Calculated properties

| Formula | Space group | System | Functional | Remark | Result |
|---|---|---|---|---|---|
| Co3Ga | I4/mmm | - | PBEsol+DMFT | - | calculated band gap E_g 0.00 eV |
| BaSr2CrF8 | P-1 | (110) surface, 7.1 Å film | HSE06 | - | surface energy γ 0.29 J m⁻² |
| Co2PdNi2 | I4/mmm | (110) surface, 7.2 Å film | PBEsol | - | work function Φ 4.90 eV |
| BaRh2Si9 | P-1 | neutral Rh vacancy (V_Rh) (site 1 of 2), 48 atoms per supercell, pure elements as reference | r2SCAN+SOC | doubtful: it includes the strain energy of another functional's geometry | defect formation enthalpy ΔH_f 4.49 eV |